Computed values

When a Ge atom (in C8H24GeO2SbSi2; bonded to 2 O and Sb, and to O of the surface) of the adsorbed product of the step O-Ge(OMe)3* + Sb(SiMe3)3 → O-Ge(OMe)2(Sb(SiMe3)2)* + SiMe3(OMe) (earlier: Ge(OMe)4 binds at O-H and loses OMe as MeOH) on (101) surface of α-cristobalite SiO2 with a single-silanol density of 4.9 nm⁻² (coverage 0.61 per nm²) is calculated with HSE06 ΔSCF on r²SCAN+rVV10 geometries (remark: not checked against measurements; a 3p hole stands in for the 3d one; the product may have lower forms; less sure, as electrons probably drifted into a level that the hole pulls down), the core-level Ge 3d5/2 binding-energy shift (relative to Ge bonded to 4 O in gaseous Ge(OMe)4) is -0.41 eV.